Computed values

L12 SnNi3 [Pm-3m]; r2SCAN; mean density of states in a window of roughly ±0.2 eV centred on EF 0.674 states/eV per atom; average band velocity magnitude at EF 1.518 10⁵ m/s; Hill-averaged shear modulus GH 86.82 GPa; Hill-averaged Young's modulus 225.3 GPa; second-order elastic constant C11 268.1 GPa; second-order elastic constant C12 144.3 GPa
TaSr2O4 [I4/mmm], -1.5% uniaxial strain along [100]; MS2; mean density of states in a window of roughly ±0.2 eV centred on EF 0.374 states/eV per atom
1T-TiSe2, at 4 GPa, started as octahedral (1T); GFN1-xTB (tight binding); mean density of states in a window of roughly ±0.2 eV centred on EF 2.096 states/eV per atom; average band velocity magnitude at EF 0.570 10⁵ m/s
Y2Co5As2 [P4/mmm]; LDA; mean density of states in a window of roughly ±0.2 eV centred on EF 0.793 states/eV per atom; spin polarisation of the electronic states near the Fermi level -28.89 %; Hill-averaged shear modulus GH 69.78 GPa; Hill-averaged Young's modulus 181.2 GPa; second-order elastic constant C11 248.9 GPa; second-order elastic constant C12 77.78 GPa
Ta2ZrC [Cmmm]; HSE03; mean density of states in a window of roughly ±0.2 eV centred on EF 0.488 states/eV per atom; average band velocity magnitude at EF 4.285 10⁵ m/s
SrRuO3 [I4/mcm]; r2SCAN; mean density of states in a window of roughly ±0.2 eV centred on EF 0.249 states/eV per atom; spin polarisation of the electronic states near the Fermi level -90.85 %
Al4Cu4NiCo [Cm]; r2SCAN; mean density of states in a window of roughly ±0.2 eV centred on EF 0.512 states/eV per atom
Cs2CrClBr5 [I4mm], -1.2% biaxial strain in the (001) plane; SOGGA; mean density of states in a window of roughly ±0.2 eV centred on EF 0.948 states/eV per atom; spin polarisation of the electronic states near the Fermi level 78.60 %; largest local spin magnetic moment μ_spin 2.305 μ_B; strain energy per atom 0.185 meV atom⁻¹; mean in-plane normal stress in the tension-positive convention -0.174 GPa
Ga2Co2Yb [I4/mmm], -3% biaxial strain in the (001) plane, other dimensions held; r2SCAN (remark: doubtful: the average over energy may be far from the value at the Fermi level itself, and can even change the other way); mean density of states in a window of roughly ±0.2 eV centred on EF 1.666 states/eV per atom
AlIr6Zr [P4/mmm], +2% uniaxial strain along [001]; r2SCAN; mean density of states in a window of roughly ±0.2 eV centred on EF 0.830 states/eV per atom; strain energy per atom 3.919 meV atom⁻¹; applied uniaxial stress (σ > 0 for tension) 4.061 GPa
Bi3Zn4Cs [P4/mmm]; r2SCAN (remark: doubtful); mean density of states in a window of roughly ±0.2 eV centred on EF 0.111 states/eV per atom
PdCr2Te6 [P-31m], at 8 GPa; WC; mean density of states in a window of roughly ±0.2 eV centred on EF 0.404 states/eV per atom; spin polarisation of the electronic states near the Fermi level 34.87 %; largest local spin magnetic moment μ_spin 2.329 μ_B; spin-orbit-induced magnetic anisotropy energy (positive for an easy axis) -0.169 meV atom⁻¹; uniaxial magnetocrystalline anisotropy constant Ku (positive for easy axis) -1.248 MJ/m³; local orbital moment on the most magnetic species 0.001 μ_B